Within DFT (r2SCAN), a neutral Si vacancy defect in CaMgSi in Pnma, No. 62 (24-atom supercell, referenced to the pure elements) (remark: doubtful: it includes the strain energy of another functional's geometry) is found to have a defect formation enthalpy ΔH$_f$ of 2.56 eV. Within DFT (PBEsol), a neutral Li interstitial in WO3 in Pm-3m (32-atom cell, W-rich) (remark: doubtful) is found to have a defect formation enthalpy ΔH$_f$ of -3.17 eV. Within DFT (r2SCAN), a neutral O vacancy defect (next to 2 Si and 1 Sn) in ordered Sn$_{0.25}$Si$_{0.75}$O$_2$ in C2/m, No. 12 (48-atom supercell, referenced to the pure elements) is found to have a defect formation enthalpy ΔH$_f$ of 5.06 eV. A neutral O vacancy defect in rhombohedral LaAlO$_3$ in R-3c, No. 167 (40-atom supercell, referenced to the pure elements) was studied in DFT (PBEsol), where its defect formation enthalpy ΔH$_f$ equals 6.27 eV. Within DFT (PBEsol), a neutral N vacancy defect (next to 3 In and 1 Sc) in ordered Sc$_{0.5}$In$_{0.5}$N in P3m1, No. 156 (-2% biaxial (0001) strain, 36-atom supercell, elemental reference states) is found to have a defect formation enthalpy ΔH$_f$ of 1.86 eV. A neutral Cu interstitial in NaSb3F10 in P63 (28-atom cell, from the pure elements) was studied in r2SCAN+D3(BJ)-ATM (remark: doubtful: it includes the strain energy of another functional's geometry), where its defect formation enthalpy ΔH$_f$ equals 2.68 eV. Within rev-vdW-DF2, a neutral O vacancy (site 1 of 2) in Sr2Pb2O3S in Fmm2 (32-atom cell, from the pure elements) is found to have a defect formation enthalpy ΔH$_f$ of 3.65 eV. A neutral Cl vacancy defect (site 2 of 2) in Na$_3$Li$_3$Cl$_4$I$_2$ in P2/m, No. 10 (24-atom supercell, referenced to the pure elements) was studied in PET-OMat-S+D3(BJ) (machine-learned potential), where its defect formation enthalpy ΔH$_f$ equals 4.94 eV. A neutral N interstitial in Hf$_5$CN$_4$ in R-3m, No. 166 (30-atom supercell, referenced to the pure elements) was studied in PET-OMat-S (machine-learned potential), where its defect formation enthalpy ΔH$_f$ equals 2.51 eV. Within MACE-MPA-0 (machine-learned potential), a neutral Ga vacancy defect (site 1 of 2) in ScInGa$_2$O$_6$ in R3, No. 146 (40-atom supercell, referenced to the pure elements) is found to have a defect formation enthalpy ΔH$_f$ of 7.60 eV. Within DFT (r2SCAN), neutral Li in an interstitial position in TaTi$_2$SnSe$_8$ in P2/m, No. 10 (24-atom supercell, referenced to the pure elements) (remark: doubtful: it includes the strain energy of another functional's geometry) is found to have a defect formation enthalpy ΔH$_f$ of -1.67 eV. A neutral Zr interstitial in ordered Hf$_{0.5}$Zr$_{0.5}$O$_2$ in P-4m2, No. 115 (24-atom supercell, referenced to the pure elements) was studied in DFT (PBEsol), where its defect formation enthalpy ΔH$_f$ equals 3.16 eV.